{"compound": "TaBiTe4", "space_group": "Pmn21", "method": "SevenNet-0 (machine-learned potential)", "remark": "doubtful: it relaxed to a cell whose proportions differ from the given one's by over 8%; without LO-TO splitting", "maximum zone-center phonon frequency (no LO-TO splitting) [cm-1]": 131}
{"compound": "Pt3Pd2", "space_group": "C2/m", "method": "MACE-MPA-0 (machine-learned potential)", "remark": "without LO-TO splitting", "maximum zone-center phonon frequency (no LO-TO splitting) [cm-1]": 186}
{"compound": "InAlNSb", "space_group": "P3m1", "method": "PET-OMAD-S (machine-learned potential)", "remark": "without LO-TO splitting", "maximum zone-center phonon frequency (no LO-TO splitting) [cm-1]": 656}
{"compound": "Al2AsSb", "space_group": "P3m1", "method": "DFT (PBEsol)", "remark": "without LO-TO splitting", "maximum zone-center phonon frequency (no LO-TO splitting) [cm-1]": 354}
{"compound": "IrRuO4", "space_group": "P-421m", "method": "MACE-MPA-0 (machine-learned potential)", "remark": "without LO-TO splitting", "maximum zone-center phonon frequency (no LO-TO splitting) [cm-1]": 626}
{"compound": "Sn3S2Se4", "space_group": "C2/m", "method": "SevenNet-0+D3(BJ) (machine-learned potential)", "remark": "without LO-TO splitting", "maximum zone-center phonon frequency (no LO-TO splitting) [cm-1]": 253}
{"compound": "TaNbN2", "space_group": "P-6m2", "method": "PET-OMat-S (machine-learned potential)", "remark": "without LO-TO splitting", "maximum zone-center phonon frequency (no LO-TO splitting) [cm-1]": 635}
{"compound": "Cu2KRbO4", "space_group": "Amm2", "method": "DFT (PBEsol)", "remark": "without LO-TO splitting", "maximum zone-center phonon frequency (no LO-TO splitting) [cm-1]": 675}
{"compound": "HgCd2MgSe4", "space_group": "Cm", "method": "PET-MAD-S 1.6 (machine-learned potential)", "remark": "without LO-TO splitting", "maximum zone-center phonon frequency (no LO-TO splitting) [cm-1]": 285}
{"compound": "MoFeSi2", "space_group": "P21", "method": "PET-OMat-S (machine-learned potential)", "remark": "without LO-TO splitting", "maximum zone-center phonon frequency (no LO-TO splitting) [cm-1]": 439}
{"compound": "MnPbCl2I2", "space_group": "P2/m", "method": "MACE-MPA-0+D3(BJ) (machine-learned potential)", "remark": "without LO-TO splitting", "maximum zone-center phonon frequency (no LO-TO splitting) [cm-1]": 199}
{"compound": "GaIn4P5", "space_group": "R3m", "method": "DFT (PBE)", "remark": "without LO-TO splitting", "maximum zone-center phonon frequency (no LO-TO splitting) [cm-1]": 345}
{"compound": "Ca4PSbO", "space_group": "I4mm", "method": "DFT (PBEsol)", "remark": "without LO-TO splitting", "maximum zone-center phonon frequency (no LO-TO splitting) [cm-1]": 397}
{"compound": "InGa2Al2As5", "space_group": "I-4m2", "method": "DFT (PBEsol)", "remark": "without LO-TO splitting", "maximum zone-center phonon frequency (no LO-TO splitting) [cm-1]": 374}
{"compound": "GaInNAs", "space_group": "P3m1", "method": "PET-OMat-S (machine-learned potential)", "remark": "without LO-TO splitting", "maximum zone-center phonon frequency (no LO-TO splitting) [cm-1]": 507}
{"compound": "AlRhTh", "space_group": "P-62m", "method": "SevenNet-0 (machine-learned potential)", "remark": "without LO-TO splitting", "maximum zone-center phonon frequency (no LO-TO splitting) [cm-1]": 284}